DFT (PBEsol) gives InAs [F-43m] (in shear on (001) along [110], other stresses relaxed) a true shear stress (at 1.4% shear strain) of 0.50 GPa, a true shear stress (at 3.5% shear strain) of 1.24 GPa, a true shear stress (at 7% shear strain) of 2.46 GPa, a true shear stress (at 10.5% shear strain) of 3.57 GPa, a true shear stress (at 14% shear strain) of 4.57 GPa and a true shear stress (at 17.5% shear strain) of 5.42 GPa. RPBE gives an ordered alloy with B on 1 of 16 Ge sites in Ge [Fd-3m, no. 227] (charge-neutral Ge15B cell with F-43m symmetry, sheared on the (111) plane in the [11-2] direction, remaining stresses relaxed to zero) a true shear stress (at 21% shear strain) of 5.23 GPa, a true shear stress (at 24.5% shear strain) of 5.42 GPa, a true shear stress (at 28% shear strain) of 5.33 GPa and a true shear stress (at 31.5% shear strain) of 5.14 GPa. DFT (PBEsol) gives tetragonal TiO2 [I41/amd, no. 141] (anatase, (010)[100] shear, remaining stresses relaxed to zero) (remark: past the first instability in r2SCAN) a true shear stress (at 17.5% shear strain) of 10.7 GPa, a true shear stress (at 21% shear strain) of 12.8 GPa, a true shear stress (at 24.5% shear strain) of 14.7 GPa, a true shear stress (at 28% shear strain) of 16.5 GPa, a true shear stress (at 31.5% shear strain) of 18.0 GPa and a true shear stress (at 35% shear strain) of 19.2 GPa. r²SCAN+rVV10 predicts that ZrS2 [P-3m1] (1T polytype, in shear on (0001) along [1-100], other stresses relaxed) (remark: the indices depend on the axes' setting, which may be turned 180° about c from the usual one) has a true shear stress (at 1.4% shear strain) of 0.13 GPa, a true shear stress (at 3.5% shear strain) of 0.28 GPa, a true shear stress (at 7% shear strain) of 0.42 GPa, a true shear stress (at 8.8% shear strain) of 0.44 GPa, a true shear stress (at 10.5% shear strain) of 0.44 GPa and a true shear stress (at 14% shear strain) of 0.35 GPa. r2SCAN meta-GGA predicts that RuSi [Pm-3m] (in shear on (112) along [11-1], other stresses relaxed) (remark: past the first instability in r2SCAN) has a true shear stress (at 14% shear strain) of 16.4 GPa, a true shear stress (at 17.5% shear strain) of 18.3 GPa, a true shear stress (at 21% shear strain) of 19.3 GPa, a true shear stress (at 24.5% shear strain) of 19.7 GPa, a true shear stress (at 28% shear strain) of 19.4 GPa and a true shear stress (at 31.5% shear strain) of 18.7 GPa. r2SCAN meta-GGA gives MgAl2O4 [Fd-3m] (spinel structure, in shear on (111) along [-1-12], other stresses relaxed) a true shear stress (at 1.4% shear strain) of 1.13 GPa, a true shear stress (at 3.5% shear strain) of 2.91 GPa, a true shear stress (at 7% shear strain) of 6.06 GPa, a true shear stress (at 10.5% shear strain) of 9.36 GPa, a true shear stress (at 14% shear strain) of 12.6 GPa and a true shear stress (at 17.5% shear strain) of 15.6 GPa.